Relaxed structures from a DFT study of the asymmetric 38.8° grain boundary (-8 -11 10)/(16 -5 -2) (Σ95) in fcc Cu

They can include metastable forms and reference structures, such as a clean host or a free molecule. Learned potentials proposed many of the starting structures, and made any amorphous part.

A form of the boundary (Cu308), relaxed in r2SCAN:
308
Lattice="6.6894 0 0.0032 -2.8669 16.133 -0.0017 -2.7421 0.6511 33.1794" pbc="T T T"
Cu 3.345 0 0
Cu 5.734 0.82 0.101
Cu 1.436 1.645 0.217
Cu 3.824 2.46 0.319
Cu -0.477 3.285 0.416
Cu 1.907 4.107 0.53
Cu 4.296 4.925 0.626
Cu -0.003 5.753 0.73
Cu 2.381 6.566 0.84
Cu 4.775 7.389 0.953
Cu 0.483 8.21 1.058
Cu 2.874 9.021 1.178
Cu -1.431 9.845 1.281
Cu 0.959 10.665 1.384
Cu 3.348 11.485 1.486
Cu -0.954 12.31 1.597
Cu 1.428 13.128 1.689
Cu 3.819 13.952 1.796
Cu -0.484 14.779 1.913
Cu 1.91 15.594 2
Cu 0.475 0.288 2.116
Cu 2.865 1.107 2.235
Cu 5.264 1.925 2.322
Cu 0.957 2.741 2.442
Cu 3.335 3.566 2.543
Cu -0.953 4.392 2.621
Cu 1.417 5.21 2.753
Cu 3.809 6.028 2.843
Cu -0.477 6.862 2.958
Cu 1.917 7.661 3.079
Cu 4.308 8.481 3.21
Cu -0.003 9.298 3.287
Cu 2.399 10.117 3.392
Cu -1.909 10.947 3.507
Cu 0.481 11.758 3.607
Cu 2.867 12.583 3.69
Cu -1.439 13.41 3.818
Cu 0.948 14.237 3.901
Cu 3.349 15.065 4.006
Cu -0.968 15.897 4.141
Cu 4.311 0.569 4.212
Cu 0.009 1.386 4.367
Cu 2.376 2.223 4.494
Cu 4.793 3.046 4.51
Cu 0.486 3.817 4.652
Cu 2.806 4.677 4.753
Cu 5.253 5.52 4.805
Cu 0.947 6.328 4.996
Cu 3.359 7.112 5.107
Cu -0.958 7.929 5.256
Cu 1.41 8.764 5.281
Cu 3.845 9.6 5.438
Cu -0.472 10.369 5.507
Cu 1.936 11.193 5.601
Cu -2.409 12.036 5.737
Cu 0.011 12.857 5.807
Cu 2.424 13.705 5.857
Cu -1.893 14.498 6.027
Cu 0.466 15.375 6.093
Cu 2.917 16.186 6.253
Cu 3.857 1.715 6.367
Cu 1.454 0.897 6.46
Cu -0.482 2.475 6.615
Cu 4.246 4.252 6.606
Cu -0.043 4.876 6.742
Cu 2.37 5.837 7.034
Cu 1.971 3.309 7.158
Cu 4.812 6.526 7.227
Cu 2.781 8.301 7.205
Cu 0.463 7.428 7.338
Cu -1.506 8.931 7.534
Cu 0.974 9.906 7.566
Cu -1.002 11.381 7.638
Cu 1.573 12.366 7.702
Cu 3.353 10.603 7.847
Cu -2.74 13.039 8.035
Cu -0.348 13.97 8.021
Cu 1.925 14.818 7.968
Cu -2.207 15.454 8.247
Cu 3.153 0.493 8.31
Cu 4.359 2.896 8.428
Cu 5.652 0.86 8.741
Cu 0.694 5.455 8.827
Cu 0.129 3.028 8.918
Cu 3.493 7.3 9.134
Cu 3.027 4.857 9.221
Cu -0.386 9.663 9.543
Cu 0.117 12.102 9.523
Cu -0.805 7.207 9.61
Cu 2.385 2.472 9.708
Cu 2.074 9.268 9.901
Cu 2.5 11.755 9.906
Cu 2.965 14.213 9.895
Cu -1.342 4.691 10.039
Cu -1.059 16.252 10.193
Cu -1.379 13.831 10.322
Cu 1.576 6.822 10.544
Cu 4.828 2.22 10.599
Cu -1.898 11.327 10.559
Cu 1.394 15.937 10.64
Cu 1.065 4.297 10.893
Cu -2.308 8.848 10.869
Cu 0.473 1.878 11.195
Cu 1.046 13.487 11.186
Cu 3.943 6.362 11.277
Cu 0.628 10.9 11.468
Cu 3.411 3.959 11.583
Cu -2.867 15.57 11.62
Cu 0.109 8.494 11.651
Cu -0.377 6.064 11.943
Cu -3.247 13.021 11.915
Cu 2.885 1.487 11.967
Cu 2.97 10.566 12.091
Cu -0.435 15.15 12.298
Cu -0.891 3.627 12.362
Cu 2.488 8.164 12.38
Cu -0.869 12.662 12.536
Cu 5.277 1.126 12.727
Cu 1.998 5.694 12.761
Cu -1.354 10.21 12.821
Cu 1.957 14.807 13.021
Cu 1.493 3.233 13.106
Cu -1.823 7.772 13.151
Cu 1.523 12.296 13.343
Cu 0.996 0.769 13.444
Cu 4.38 5.328 13.505
Cu 1.049 9.835 13.637
Cu 3.875 2.87 13.83
Cu -2.32 14.4 13.773
Cu 0.559 7.41 13.902
Cu -2.773 11.919 14.072
Cu 3.387 0.386 14.187
Cu 0.071 4.974 14.235
Cu 3.429 9.486 14.347
Cu 0.067 14.026 14.49
Cu -0.42 2.504 14.583
Cu 2.941 7.057 14.649
Cu -0.401 11.565 14.782
Cu -3.762 16.145 14.92
Cu 2.457 4.599 14.988
Cu -0.884 9.126 15.084
Cu 2.462 13.664 15.227
Cu 1.972 2.128 15.323
Cu -1.361 6.686 15.403
Cu 1.993 11.198 15.549
Cu -1.845 4.227 15.731
Cu -1.37 15.773 15.651
Cu 1.509 8.75 15.855
Cu -1.835 13.29 15.974
Cu 4.366 1.757 16.054
Cu 1.025 6.316 16.156
Cu -2.311 10.828 16.293
Cu 1.026 15.397 16.385
Cu 0.543 3.865 16.471
Cu -2.796 8.392 16.59
Cu 0.553 12.919 16.71
Cu 0.071 1.386 16.796
Cu 3.408 5.956 16.887
Cu 0.072 10.468 17.025
Cu -3.27 15.026 17.127
Cu 2.932 3.493 17.207
Cu -0.413 8.034 17.325
Cu 2.942 12.557 17.45
Cu 2.467 1.011 17.53
Cu -0.896 5.586 17.632
Cu 2.458 10.098 17.778
Cu -0.876 14.656 17.857
Cu -1.365 3.119 17.954
Cu 1.98 7.658 18.096
Cu -1.36 12.184 18.192
Cu 4.859 0.639 18.26
Cu 1.498 5.219 18.398
Cu -1.844 9.727 18.532
Cu 1.517 14.28 18.598
Cu 1.029 2.757 18.691
Cu -2.333 7.298 18.834
Cu 1.026 11.81 18.946
Cu -2.291 16.398 18.993
Cu 3.87 4.865 19.108
Cu 0.538 9.374 19.278
Cu 3.417 2.384 19.407
Cu -2.778 13.914 19.35
Cu 0.048 6.949 19.544
Cu -3.284 11.456 19.676
Cu 0.1 16.014 19.737
Cu -0.427 4.488 19.838
Cu 2.92 9.011 20.03
Cu -0.397 13.55 20.074
Cu -0.861 1.976 20.16
Cu 2.451 6.574 20.36
Cu -0.901 11.089 20.42
Cu -4.181 15.658 20.454
Cu 1.966 4.122 20.645
Cu -1.392 8.62 20.8
Cu 1.987 13.156 20.819
Cu 1.531 1.633 20.883
Cu -1.874 6.218 21.09
Cu 1.473 10.72 21.238
Cu -1.789 15.297 21.214
Cu -2.345 3.763 21.263
Cu 0.988 8.29 21.53
Cu 3.964 1.214 21.561
Cu -2.315 12.825 21.597
Cu 0.468 5.883 21.713
Cu -2.846 10.421 21.904
Cu 0.051 3.296 21.994
Cu 0.623 14.905 21.985
Cu 3.405 7.936 22.311
Cu 0.032 12.487 22.288
Cu -0.298 0.847 22.54
Cu 2.995 5.456 22.622
Cu -0.479 9.962 22.637
Cu -3.731 14.564 22.582
Cu 2.475 2.952 22.858
Cu 2.155 0.532 22.988
Cu 2.439 12.092 23.141
Cu -1.869 2.57 23.286
Cu -1.404 5.029 23.275
Cu -0.977 7.516 23.28
Cu -1.289 14.311 23.473
Cu 1.482 7.121 23.638
Cu 1.901 9.577 23.571
Cu 0.979 4.681 23.658
Cu -2.397 9.484 24.047
Cu -1.931 11.926 23.96
Cu 0.967 13.756 24.262
Cu 0.402 11.328 24.354
Cu -4.556 15.924 24.44
Cu -3.263 13.888 24.753
Cu 3.303 1.33 24.934
Cu -2.057 16.291 24.87
Cu 3.836 3.744 25.146
Cu -0.829 1.965 25.213
Cu 1.444 2.813 25.159
Cu -2.257 6.18 25.334
Cu -0.477 4.418 25.479
Cu 2.098 5.403 25.543
Cu 0.123 6.878 25.615
Cu 2.602 7.853 25.647
Cu 0.634 9.356 25.842
Cu -1.684 8.483 25.975
Cu -3.715 10.258 25.954
Cu -0.874 13.474 26.023
Cu -1.274 10.946 26.147
Cu 1.139 11.908 26.439
Cu -3.15 12.532 26.575
Cu 1.578 14.309 26.566
Cu -0.357 15.886 26.721
Cu -2.76 15.069 26.813
Cu -1.821 0.598 26.927
Cu 0.63 1.408 27.087
Cu 2.99 2.286 27.154
Cu -1.328 3.079 27.324
Cu 1.085 3.926 27.373
Cu 3.505 4.748 27.444
Cu -0.84 5.59 27.579
Cu 1.568 6.415 27.674
Cu -2.749 7.184 27.743
Cu -0.313 8.02 27.9
Cu 2.055 8.855 27.925
Cu -2.262 9.671 28.074
Cu 0.15 10.456 28.185
Cu -4.156 11.264 28.375
Cu -1.709 12.107 28.428
Cu 0.611 12.966 28.528
Cu -3.696 13.738 28.671
Cu -1.279 14.561 28.687
Cu 1.088 15.397 28.814
Cu 2.065 0.887 29.04
Cu -3.215 16.214 28.968
Cu -2.253 1.719 29.174
Cu 0.149 2.546 29.28
Cu 2.536 3.374 29.363
Cu -1.77 4.201 29.491
Cu 0.616 5.025 29.573
Cu 3.005 5.837 29.673
Cu -1.302 6.667 29.789
Cu 1.099 7.485 29.893
Cu -3.211 8.303 29.971
Cu -0.82 9.123 30.102
Cu 1.574 9.921 30.222
Cu -2.713 10.756 30.338
Cu -0.32 11.573 30.427
Cu 2.05 12.391 30.56
Cu -2.238 13.218 30.638
Cu 0.139 14.043 30.738
Cu -4.167 14.858 30.859
Cu -1.768 15.676 30.946
Cu 0.621 16.496 31.064
Cu -0.813 1.189 31.181
Cu 1.581 2.005 31.268
Cu -2.723 2.831 31.384
Cu -0.332 3.655 31.492
Cu 2.051 4.473 31.584
Cu -2.252 5.298 31.695
Cu 0.138 6.118 31.797
Cu 2.528 6.939 31.9
Cu -1.777 7.763 32.002
Cu 0.614 8.574 32.123
Cu -3.679 9.394 32.228
Cu -1.284 10.218 32.341
Cu 1.099 11.03 32.451
Cu -3.199 11.859 32.555
Cu -0.81 12.677 32.651
Cu 1.573 13.499 32.765
Cu -2.728 14.323 32.862
Cu -0.339 15.139 32.963
Cu -4.638 15.963 33.08
